DFT results

PET-OMAD-S (machine-learned potential) run on BaAg₃Ge in I4mm finished: lowest optical phonon at the zone centre (negative if imaginary) = 27.88 cm⁻¹
r²SCAN run on NaBeP in P4/nmm finished: lattice constant a = 3.760 Å, lattice constant c = 6.667 Å, density = 2.219 g/cm³, mean distance to the nearest neighbour = 2.465 Å, mean distance from P to its 4 nearest neighbours = 2.261 Å